Simulation summary

compound & space group & system & theory & remark & result \\
\hline
IrSn$_{8}$ & P$\bar{6}$2m & - & DFT-HSE06 & - & density of states N(E) averaged over approximately E$_{F}$ ± 0.2 eV 0.417 states/eV per atom \\
CrN$_{4}$RuV$_{2}$ & P3m1 & under uniaxial strain of -2.4% in the [1$\bar{1}$00] direction & DFT (LDA) & - & density of states N(E) averaged over approximately E$_{F}$ ± 0.2 eV 0.610 states/eV per atom \\
Ag$_{3}$Al$_{5}$ & Cm & +2% equibiaxial strain in (001) & DFT-HSE06 & - & density of states N(E) averaged over approximately E$_{F}$ ± 0.2 eV 0.265 states/eV per atom; energy relative to the unstrained structure 4.028 meV per atom; average in-plane stress (tensile positive) 1.350 GPa \\
AlAsS$_{2}$ & P2/c & at p = 6 GPa & vdW-DF3-opt2 & - & density of states N(E) averaged over approximately E$_{F}$ ± 0.2 eV 0.157 states/eV per atom \\
Ca2Ru2N3 & C2/m & - & DFT-PBEsol & - & density of states N(E) averaged over approximately E$_{F}$ ± 0.2 eV 0.669 states/eV per atom \\
Al$_{5}$CuRu$_{4}$ & P4/mmm & under uniaxial strain of -1.5% in the [100] direction & AM05 & - & density of states N(E) averaged over approximately E$_{F}$ ± 0.2 eV 0.606 states/eV per atom \\
LiNbPt$_{2}$ & P4/mmm & -1% equibiaxial strain in (001) & BEEF-vdW & - & density of states N(E) averaged over approximately E$_{F}$ ± 0.2 eV 0.649 states/eV per atom; average in-plane stress (tensile positive) -2.247 GPa \\
AuCo$_{2}$NiPt$_{4}$ & P4mm & - & HSE12 & - & density of states N(E) averaged over approximately E$_{F}$ ± 0.2 eV 0.301 states/eV per atom; spin polarisation near the Fermi level -27.57 %; largest atomic spin magnetic moment 2.484 Bohr magnetons \\
HgSnS & Cmcm & at 1.5 GPa & DFT-HSE06 & - & density of states N(E) averaged over approximately E$_{F}$ ± 0.2 eV 0.077 states/eV per atom \\
CuMo$_{8}$ & I4/mmm & +1.5% strain along the [110] axis, no transverse cell relaxation & DFT-HSE06 & - & density of states N(E) averaged over approximately E$_{F}$ ± 0.2 eV 0.580 states/eV per atom; energy relative to the unstrained structure 3.607 meV per atom; uniaxial tensile stress (negative in compression) 4.982 GPa \\
SiSn & Fm-3m & - & DFT-r2SCAN & - & density of states N(E) averaged over approximately E$_{F}$ ± 0.2 eV 0.512 states/eV per atom; average v$_{F}$ 12.93 10⁵ m/s; energy relative to the P3m1 phase 285.5 meV per atom \\
CGa$_{2}$V$_{6}$ & I4/mmm & +1.5% equibiaxial strain in (100) & DFT (LDA) & doubtful: the cells may differ in a second way, such as a distortion that only some of them made, so their differences needn't come from the stated change & density of states N(E) averaged over approximately E$_{F}$ ± 0.2 eV 0.755 states/eV per atom \\